Calculated properties

B3LYP-D4/C-PCM with no outer waters gives [SnCl4(H2O)2] in water (singlet with an octahedral ligand arrangement) a shortest bond length from Sn to Cl of 2.405 Å, a longest bond length from Sn to Cl of 2.414 Å and a bond length from Sn to water of 2.273 Å.